Computed values

Cu2Sb-type MnAlGe | r2SCAN | ratio of the second-largest to the largest principal plasma energy 0.98 | solar absorptance of a flat surface 50 % | T_vis (daylight, 200 nm thick film) 0.00 % | −ε1/ε2 at 555 nm 0.00 | reflectance (555 nm) 47 % | polarised reflectance contrast ΔR at 555 nm 5 points